Computed values

[DFT-PBEsol] otherwise hydrogen-saturated 2×1 silicon (001) surface, band of the antisymmetric Si-H stretch of SiH2 bonded to Ge and Si (one mode per cell) at the reacting site after the step Si2H6(g) → Si2H5* + H* (at the two atoms of one dimer (bare Si and bare Ge)), in-plane cell area of 2.4 nm² (remark: the product may have lower forms): average length of the stretching bonds = 1.501 Å
[DFT-PBEsol] SiO2(101) (α-cristobalite, 4.9 single silanols/nm²), band of the O-H stretch of weakly hydrogen-bonded OH bonded to Si (the lower in wavenumber of 2 such; one mode per cell) at the reacting site after the step Hf-O-H* + ZrCl4 → Hf-O-ZrCl3* + HCl (earlier: HfCl4 binds at O-H and loses Cl as HCl, then H2O replaces the grafted group's Cl with OH, releasing HCl (three times)), in-plane cell area of 1.6 nm² (remark: the product may have lower forms): average length of the stretching bonds = 0.988 Å